Calculated properties

HSE06 gives Fr4NaAg3S4 in C2/m (at 2 GPa) a computed minimum direct energy gap of 3.006 eV.

r2SCAN gives Ba2Ga3Al4Ge in P-4m2 (+4.5% biaxial strain in the (001) plane) a cell parameter a of 4.804 angstrom, a lattice constant c of 10.45 angstrom, a crystal density of 4.573 g/cm3, a ⟨d_NN⟩ of 2.846 angstrom, a minimum first-shell coordination distance d_min of Ga of 2.626 angstrom and a maximum first-shell bond length around gallium of 2.750 angstrom.

r²SCAN+D3(BJ) predicts that Bi2SbTe3 in #164 ([0001] axis strained uniaxially by -4.5%) has an average volume per atom of 33 Å3/atom.

evGW0@r²SCAN gives indium oxide (In2O3) in #36 (under biaxial strain of +1.5% in the (001) plane) a computed minimum direct energy gap of 2.852 eV. When unstrained In2O3 (Ia-3) is measured, the band gap is 2.6 eV.